- gaseous CuO, 10 Pa in 100 Pa of N2: unimolecular rate theory on CCSD(T)//PBE0-D3(BJ) (remark: the same calculation in ωB97M-V missed its lab check on main-group rates; a large T1 diagnostic; the program warned about an electronic state) log10 of an upper bound on the total one-step unimolecular decomposition rate in s⁻¹ (100 °C) -31.0, log10 of an upper bound on the total one-step unimolecular decomposition rate in s⁻¹ (200 °C) -23.0, log10 of an upper bound on the total one-step unimolecular decomposition rate in s⁻¹ (300 °C) -17.8, log10 of an upper bound on the total one-step unimolecular decomposition rate in s⁻¹ (400 °C) -14.2